{"compound": "CaMn7O12", "space_group": "No. 204", "method": "PBEsol+DMFT at 600 K, paramagnetic", "largest instantaneous local moment along one axis by DMFT [μB]": 4.03, "paramagnet's largest lasting local moment along one axis by DMFT [μB]": 4.0, "paramagnet's gap by DMFT [eV]": 0.0}
{"compound": "tetratantalum hafnium pentacarbide", "space_group": "No. 87", "method": "PBE", "net moment [μB per atom]": 0.00}